Calculated properties

* Al3NP2 in P3m1, +3% biaxial strain in the (0001) plane: SevenNet-l3i5+D3(BJ) (machine-learned potential) strain energy per atom 15.14 meV/atom, half-trace of the in-plane stress tensor (compression negative) 4.965 GPa
* ordered WTe0.75S1.25, sheet, +1.5% biaxial strain in its plane: PET-OMat-S (machine-learned potential) strain energy per atom 5.306 meV/atom, average in-plane stress (tensile positive) 1.647 N/m
* germanium nitride in I-43d, +1.2% uniaxial strain along [110]: DFT-PBEsol strain energy per atom 1.338 meV/atom, axial stress under uniaxial loading (tensile positive) 3.247 GPa
* ordered Sn0.25Si0.75 in Pmma, +3% uniaxial strain along [010]: GFN1-xTB (tight binding) strain energy per atom 5.828 meV/atom, axial stress under uniaxial loading (tensile positive) 2.458 GPa
* MnFeAs in P4/nmm, +0.5% biaxial strain in the (001) plane: PET-OMat-S (machine-learned potential) strain energy per atom 0.331 meV/atom, half-trace of the in-plane stress tensor (compression negative) 0.779 GPa
* ordered Ge1.5Si1.5N4 in C2, +1.6% uniaxial strain along [001]: DFT-PBEsol strain energy per atom 1.595 meV/atom, axial stress under uniaxial loading (tensile positive) 3.118 GPa
* Fe3Co10Pt in P3m1, -1% biaxial strain in the (0001) plane: EAM (force field) strain energy per atom 2.289 meV/atom, half-trace of the in-plane stress tensor (compression negative) -3.289 GPa
* BTO in Amm2, +3% uniaxial strain along [010]: rigid-ion Morse (force field) (remark: doubtful) strain energy per atom 7.658 meV/atom, axial stress under uniaxial loading (tensile positive) 6.295 GPa
* beta-GaS in P63/mmc, +3% biaxial strain in the (0001) plane: vdW-DF-C09 strain energy per atom 14.88 meV/atom, half-trace of the in-plane stress tensor (compression negative) 3.474 GPa
* Hf2ZrTi2N5 in Cm, -1.2% biaxial strain in the (010) plane: PET-OMat-S (machine-learned potential) strain energy per atom 5.841 meV/atom, half-trace of the in-plane stress tensor (compression negative) -7.258 GPa
* Ni3PdSi4 in Pm, +2.4% uniaxial strain along [010]: MACE-MPA-0 (machine-learned potential) strain energy per atom 1.347 meV/atom, axial stress under uniaxial loading (tensile positive) 1.387 GPa
* MnFe2Si in Fm-3m, -1.2% uniaxial strain along [111]: MACE-MPA-0 (machine-learned potential) strain energy per atom 1.812 meV/atom, axial stress under uniaxial loading (tensile positive) -4.531 GPa